DFT results

rhombohedral B2CV6 [R-3, No. 148] was studied in HSE06 hybrid DFT (remark: doubtful: it includes the strain energy of another functional's geometry), where its excess enthalpy over a mechanical mixture of P-3m1 CV2 and P-3m1 BV2 equals 7.437 meV per atom. Within HSE06 hybrid DFT, rhombohedral BC2V6 [R-3, No. 148] (remark: doubtful: it includes the strain energy of another functional's geometry) is found to have an excess enthalpy over a mechanical mixture of P-3m1 CV2 and P-3m1 BV2 of 3.081 meV per atom.